DFT results

Q: What does r2SCAN+rVV10 give for an O atom (bonded to C and Al; accepting an H bond from O; one of 2 alike) of intact adsorbed Al(OiPr)3 on hydroxylated α-cristobalite SiO2(101) (single silanols, 4.9 OH/nm²) (adsorbed at an areal density of 0.61/nm²)?
A: The oxygen–carbon bond length is 1.44 Å, the oxygen–aluminum bond length is 1.73 Å, the H-bond distance as acceptor, measured to the H on the donor O is 1.79 Å and the height above the topmost non-hydrogen atom of the adsorbate-free surface is 1.3 Å.